Calculated properties

The removal of one surface atom as SnF4(g) on initially clean rutile SnO₂(110) with 4.7 adsorbed HF molecules per nm² (lateral cell area of 1.29 nm²) was studied in RPBE//r2SCAN+rVV10 (remark: not checked against measurements; an upper bound; sensitive to the slab's thickness), where its removal energy (at the easiest site found, with any ligands taken from the surface) equals 4.58 eV.
An O atom (neighbours Ga at 1.84 Å (which has 4 O), Ga at 1.87 Å (3 O), Zn at 1.94 Å (5 O); 3.18 Å from the defect) at an O vacancy holding one H (charge 0; as H on metal; the missing O was bonded to 1 Ga and 3 Zn; nearest metals Zn at 1.7 Å, Zn at 1.9 Å, Ga at 2.1 Å, Zn at 2.2 Å and In at 3.4 Å) in amorphous InGaZnO4 was studied in LAK on r2SCAN geometries (remark: not checked against measurements; a learned potential made the glass; it may ionize in a larger cell; this form is never the stable one in HSE06), where its isotropic ¹⁷O hyperfine coupling equals -41.7 MHz, its principal ¹⁷O hyperfine value (smallest in size) equals -29.7 MHz, its principal ¹⁷O hyperfine value (middle in size) equals -29.7 MHz and its principal ¹⁷O hyperfine value (largest in size) equals -65.6 MHz.
An O atom (neighbours Ga at 1.88 Å (which has 4 O), Zn at 1.93 Å (4 O), Zn at 2.09 Å (4 O), Zn at 2.10 Å (4 O); 1.54 Å from the defect) at an O vacancy (charge +2; the missing O was bonded to 1 Ga and 3 Zn; nearest metals Zn at 1.8 Å, Zn at 2.1 Å, Zn at 2.3 Å, Ga at 2.5 Å and Zn at 3.2 Å) in a-Ga-Zn-O (cation ratio Ga:Zn = 1:5) was studied in HSE06 ΔSCF on r2SCAN geometries (remark: not checked against measurements; a learned potential made the glass; without the cell's charged background, about 0.2 eV higher per unit of positive charge), where its core-level O 1s binding-energy shift (relative to its element's mean in the defect-free film) equals 0.66 eV.
Within DD-PBE0 on HSE06 geometries, carbon on the silicon site adjacent to an aluminum-for-silicon substitution in 4H-silicon carbide (4H polytype, charge 0, spin 1/2, on the quasi-cubic site of Si and the quasi-cubic site of Si, about C1 symmetry, nucleus: C with 1 C at 1.68 Å and 3 Si at 1.93 to 1.94 Å, 2.6 Å from the atom with the most spin) is found to have an isotropic ¹³C hyperfine coupling a of 21.2 MHz, an axial ¹³C hyperfine coupling b (A∥ = a + 2b) of 5.83 MHz and a net spin on the atom (in its Voronoi cell) of 0.052 electrons.
The band of the symmetric N-C stretch of CH3 bonded to N (one mode per cell) at the reacting site after the step Ge-H* + SiMe3(NMe2) → Ge-NMe2* + SiHMe3 on hydrogen-terminated germanium (100)-(2×1) with one hydrogen atom at each end of every dimer (lateral cell size 1.3 nm²) was studied in PBEsol (remark: not checked against measurements; the product may have lower forms), where its infrared intensity (per cell, field normal to the surface) equals 17 km/mol.
Within LAK on r2SCAN geometries, a Zn atom (bonded to 4 O; 2.90 Å from the defect) at interstitial H (charge -1; as H on metal; nearest metals Zn at 1.7 Å, Ga at 1.7 Å, Zn at 2.5 Å, Zn at 2.9 Å and Zn at 3.1 Å) in amorphous In-Ga-Zn-O (In:Ga:Zn = 1:3:6) (remark: such values missed their lab check; a learned potential made the glass; usually not the lowest form at this charge) is found to have a quadrupole coupling C_Q of ⁶⁷Zn of 23.1 MHz.
Within binary-encounter-Bethe (BEB) theory on G0W0 levels//ωB97X-D3(BJ), gaseous Mg(CF3)Cl (name: chloro(trifluoromethyl)magnesium) (remark: not checked against measurements) is found to have a total electron-impact ionization cross section at 100 eV of 10.7 Å², a total electron-impact ionization cross section at 200 eV of 9.04 Å², a total electron-impact ionization cross section at 500 eV of 5.61 Å² and a total electron-impact ionization cross section at 1000 eV of 3.49 Å².
the AlI₃ adsorbate on the NiAl(110) slab with mixed Al–Ni termination and a pre-existing adlayer of 3.2 PF₃ units per nm² (simulation cell of 0.94 nm² in the surface plane) was studied in rev-vdW-DF2 (remark: it may split as it lands), where its shortest bond from adsorbate Al to surface Ni equals 2.32 Å, its shortest bond from adsorbate I to surface Ni equals 2.67 Å, its shortest bond from adsorbate I to surface Al equals 3.00 Å and its longest Al-I bond length within the adsorbate equals 2.79 Å.